Calculated properties

Cs2ZnCl3F2 (space group Amm2) by r2SCAN+SOC (remark: doubtful: the cell and its end members may not have kept one structure) → enthalpy of mixing ΔH$_{mix}$ from the P4/mmm end members Cs$_2$ZnF$_5$ and Cs$_2$ZnCl$_5$ 0.191 meV per atom